Computed values

Task: estimate the r²SCAN+rVV10 result for polar orthorhombic Hf0.5Zr0.5O2 (space group Pca2₁) ((111) film, equibiaxial strain -2%, one SQS realization, cell contents Hf16Zr16O64) (remark: not checked against measurements).
Answer: lattice constant a 5.201 Å, lattice constant b 5.006 Å and lattice constant c 5.031 Å